Task: estimate the DSH result for Fr2NbSeI3Cl2 (space group Cm).
Answer: calculated Eg 2.83 eV

Q: What does r2SCAN+D3(BJ) give for CdSbO2F (space group P21/m) (+1% biaxial strain in the (100) plane, other dimensions held)?
A: The calculated Eg is 2.54 eV.

Task: estimate the WC result for La4Cu2O (space group I4/mmm, No. 139).
Answer: calculated Eg 0.00 eV

Q: What does HISS give for Cd2Zn5O7 (space group R3m, No. 160) (lattice parameters set to Mg2Zn5O7 values)?
A: The calculated Eg is 1.92 eV.

Task: estimate the HSE12s+SOC result for NiLi (space group Pm-3m, No. 221).
Answer: calculated Eg 0.00 eV

Q: What does MVS give for CoCu2In2 (space group P3m1, No. 156)?
A: The calculated Eg is 0.00 eV.

Q: What does HSE give for TaNb3Au (space group Cmmm, No. 65)?
A: The calculated Eg is 0.00 eV.

Q: What does LAK give for ordered Cd0.6Mg0.4Se (space group R3m, No. 160) (sheared by +3.6% between the [1-100] and [11-20] axes)?
A: The calculated Eg is 1.77 eV.